MACE-MPA-0 (machine-learned potential) run on HfTiSi8C10 [Cm] finished: G_H = 98.99 GPa, VRH-averaged elastic modulus E = 252.8 GPa, maximum zone-centre vibrational frequency of the computational cell = 746.3 1/cm, energy relative to the composition-weighted average of TiSi4C5 and HfSi4C5 in their Imm2 forms = -3.148 meV/atom
MACE-MPA-0 (machine-learned potential) run on Mg3Si2GeN3P3 [P31m] finished: θ_D from the mean sound velocity = 497.9 K
DFT (r2SCAN) run on Zr2CSi [Pmc21], neutral H interstitial, 32-atom cell finished: maximum displacement of a host atom from its unrelaxed position = 0.106 Å
DFT-LDA run on ordered AlP0.4As0.6 (100) surface [I-4m2], 7.9 Å film finished: calculated band-gap energy = 1.08 eV